Q: What does r²SCAN+U give for NiCoMnO6 [P312] (remark: the magnetic order is undecided)?
A: The net magnetic moment μ is 0.2 Bohr magnetons per atom.

Q: What does r2SCAN give for orthorhombic AgF4 [No. 43]?
A: The maximum on-site magnetic moment is 0.32 μB, the μ0M is 0.00 T and the lowest energy among non-FM spin configurations, referenced to FM is -11 meV per magnetic atom.

Q: What does r2SCAN give for hexagonal AsNaSr [No. 189]?
A: The decomposition energy (negative if stable) is -74 meV per atom.

Task: estimate the r²SCAN+rVV10 result for hexagonal Ge2K3Pt4 [No. 189].
Answer: net magnetic moment μ 0.0 Bohr magnetons per atom

Task: estimate the r2SCAN result for rhombohedral O3PdZn [No. 148].
Answer: net magnetic moment μ 0.0 Bohr magnetons per atom

Q: What does PBE give for cubic Be2W [No. 227]?
A: The E_form is -0.3 eV per atom.

Q: What does r2SCAN give for RhAuCd2H2 [P4/mmm]?
A: The bulk elastic modulus is 116 GPa.

Task: estimate the r²SCAN+U result for hexagonal Cl3MnRb [No. 182].
Answer: volumetric mass density 2.50 g/cm^3 and decomposition energy (negative if stable) 34 meV per atom
Experimentally, Cl3MnRb (hexagonal, hexagonal BaTiO3 type, P63/mmc) has a density of 3.1 g/cm³ (immersion).

Q: What does r2SCAN give for SrCu2O4 [Fmmm] (no spin)?
A: The mean atomic volume is 14 Å3/atom.

Task: estimate the r²SCAN+U result for monoclinic Fe2Na3NiO6 [No. 12].
Answer: theoretical bandgap energy 0.7 eV

Q: What does r²SCAN+rVV10 give for orthorhombic AuCeKS3 [No. 63]?
A: The net magnetic moment μ is 0.0 Bohr magnetons per atom.

Task: estimate the HSE06 result for orthorhombic N5NbSr5 [No. 57].
Answer: theoretical lowest direct bandgap 2.26 eV, volumetric mass density 4.69 g/cm^3 and decomposition energy (negative if stable) -70 meV per atom

Q: What does PBE give for monoclinic Cu2Gd4S7 [No. 12]?
A: The mean atomic volume is 22 Å3/atom.

Q: What does r2SCAN give for hexagonal LiOs [No. 187]?
A: The mean atomic volume is 14 Å3/atom.

Task: estimate the r²SCAN+U result for cubic CoMoO6Ra2 [No. 225].
Answer: net magnetic moment μ 0.0 Bohr magnetons per atom

Q: What does r2SCAN give for tetragonal Ir2NiRe2 [No. 139]?
A: The mean atomic volume is 14 Å3/atom.

Task: estimate the PBE result for tetragonal Co2NbSb2Sc [No. 122].
Answer: mean atomic volume 18 Å3/atom

Q: What does r²SCAN+rVV10 give for tetragonal CuGe2Ti [No. 129]?
A: The E_form is -0.4 eV per atom.

Task: estimate the r2SCAN result for orthorhombic Co3KSe3 [No. 71] (remark: the magnetic order is undecided).
Answer: maximum on-site magnetic moment 2.26 μB, μ0M 0.00 T, abs((N_↑ − N_↓)/(N_↑ + N_↓)) at EF 0.0 % and lowest energy among non-FM spin configurations, referenced to FM -2 meV per magnetic atom

Task: estimate the r2SCAN result for LiSc2NiSi2 [P-62m].
Answer: mean atomic volume 16 Å3/atom

Task: estimate the HSE06 result for orthorhombic Br2CsCu2I [No. 63].
Answer: theoretical bandgap energy 3.2 eV

Q: What does HSE06 give for trigonal CsF6HfLi [No. 149]?
A: The theoretical lowest direct bandgap is 9.07 eV, the volumetric mass density is 4.18 g/cm^3 and the decomposition energy (negative if stable) is 7 meV per atom.

Q: What does HSE06 give for cubic AgCl6LuRb2 [No. 225]?
A: The theoretical bandgap energy is 5.1 eV.

Q: What does r²SCAN+U give for trigonal F6FeLi3 [No. 163]?
A: The decomposition energy (negative if stable) is 29 meV per atom.